{"compound": "CaBSi", "space_group": "P-6m2, No. 187", "system": "substitutional C impurity at the B site (C_{B}), 25% C-doped", "method": "rMS-RPBEl", "N(E) within ~0.4 eV of EF [states/eV per atom]": 0.327}
{"compound": "LaNi2In", "space_group": "Pmma", "method": "DFT-LDA", "N(E) within ~0.4 eV of EF [states/eV per atom]": 0.682}
{"compound": "Sc8C4S2TeSe", "space_group": "Imm2, No. 44", "method": "GGA-PBEsol", "N(E) within ~0.4 eV of EF [states/eV per atom]": 0.176, "formation energy referenced to the P-6m2 phases of Sc4C2SSe and Sc4C2STe [meV/atom]": 12.03}
{"compound": "LaPdGa2Al4", "space_group": "P4/mmm", "system": "Au substituting for Pd, 1 in 4", "method": "GGA-PBEsol", "N(E) within ~0.4 eV of EF [states/eV per atom]": 0.230}